First-principles data

Na2CaHfS4 [P2/m] by r²SCAN → valence-band separation E_v1 − E_v2 0.17 eV